crystal & method & result \\
\hline
orthorhombic W$_2$C (101) on top of tetragonal ZrO$_2$ (101) & r2SCAN+rVV10 & shortest film–substrate distance 1.97 Å; interfacial dipole 0.247 eV \\
fcc Ag (111) on top of rhombohedral NdAlO$_3$ (11-20) & r2SCAN+rVV10 & shortest film–substrate distance 2.33 Å; interfacial dipole 0.547 eV \\
cubic TiN (100) on top of orthorhombic BaMgF$_4$ (010), coincidence cell 2 & r2SCAN+rVV10 & shortest film–substrate distance 2.34 Å; interfacial dipole 0.334 eV \\
fcc Ag (100) on top of cubic PbTe (100) & r2SCAN+rVV10 & shortest film–substrate distance 2.87 Å; interfacial dipole 0.336 eV \\
I4/m Ta4N5(001) on R-3m B(01-12) & r2SCAN+rVV10 & shortest film–substrate distance 1.50 Å; interfacial dipole -1.71 eV \\
hexagonal Ti$_5$Si$_3$ (0001) on top of monoclinic MgGeO$_3$ (11-1) & r2SCAN+rVV10 & shortest film–substrate distance 1.81 Å; interfacial dipole -1.52 eV \\
cubic ZrRh$_3$ (100) on top of hexagonal MoS$_2$ (0001), coincidence cell 2 & r2SCAN+rVV10 & shortest film–substrate distance 2.22 Å; interfacial dipole -0.248 eV \\
bcc W (100) on top of wurtz-stannite Cu$_2$HgSiS$_4$ (110) & r2SCAN+rVV10 & shortest film–substrate distance 2.34 Å; interfacial dipole -0.0582 eV \\
cubic AuZn (110) on top of tetragonal Li$_2$CN$_2$ (213) & r2SCAN+rVV10 & shortest film–substrate distance 2.05 Å; interfacial dipole 0.993 eV \\
I4/mcm TiSb2(112) on R-3 ZnPtF6(01-12) & r2SCAN+rVV10 & shortest film–substrate distance 1.89 Å; interfacial dipole -2.23 eV \\
Pm-3m Ti3AlN(100) on Fm-3m GeTe(100) & r2SCAN+rVV10 & shortest film–substrate distance 2.83 Å; interfacial dipole -0.314 eV \\
Pnnm NiSb2(110) on C2/m CoGe(001) & r2SCAN+rVV10 & shortest film–substrate distance 2.39 Å \\
fcc Au (100) on top of defect chalcopyrite ZnAl$_2$Te$_4$ (100) & r2SCAN+rVV10 & shortest film–substrate distance 2.39 Å; interfacial dipole -0.0374 eV \\
Im-3m Nb(100) on I-42d MgGeP2(110) & r2SCAN+rVV10 & shortest film–substrate distance 2.47 Å; interfacial dipole -1.01 eV \\
P63/mcm Zr5Al3C(10-10) on P63/mmc MoSe2(0001) & r2SCAN+rVV10 & shortest film–substrate distance 2.46 Å; interfacial dipole 0.102 eV \\
tetragonal TaO$_2$ (110) on top of trigonal Cs$_2$PtC$_2$ (10-10) & r2SCAN+rVV10 & shortest film–substrate distance 2.93 Å; interfacial dipole 2.47 eV \\
fcc Al (100) on top of tetragonal AgGaSe$_2$ (110) & r2SCAN+rVV10 & shortest film–substrate distance 2.45 Å; interfacial dipole -0.466 eV \\
orthorhombic ZrSi (010) on top of rhombohedral CuRhO$_2$ (01-12) & r2SCAN+rVV10 & shortest film–substrate distance 1.73 Å; interfacial dipole -0.153 eV \\
Cmcm BaPd(010) on Cmcm BaPdS2(110) & r2SCAN+rVV10 & shortest film–substrate distance 2.33 Å; interfacial dipole -0.664 eV \\
cubic ScPt (110) on top of cubic RbCaF$_3$ (110), coincidence cell 4 & r2SCAN+rVV10 & shortest film–substrate distance 2.01 Å; interfacial dipole 1.01 eV \\
fcc Al (110) on top of chalcopyrite CuAlTe$_2$ (110) & r2SCAN+rVV10 & shortest film–substrate distance 2.43 Å; interfacial dipole -0.358 eV \\
Im-3m Ta(110) on P212121 BeO2H2(101), fit 2 & r2SCAN+rVV10 & shortest film–substrate distance 1.97 Å; interfacial dipole 1.66 eV \\
pyrite-type PdAs$_2$ (110) on top of rhombohedral RbLuO$_2$ (0001) & r2SCAN+rVV10 & shortest film–substrate distance 3.47 Å; interfacial dipole 3.54 eV \\
fcc Au (110) on top of rhombohedral CaGa$_2$As$_2$ (11-20) & r2SCAN+rVV10 & shortest film–substrate distance 2.49 Å; interfacial dipole 1.38 eV \\